First-principles data

HfGe (space group Fm-3m, #225), (001) surface plane, d_slab = 21.5 Å | DFT (r2SCAN) | WF 4.41 eV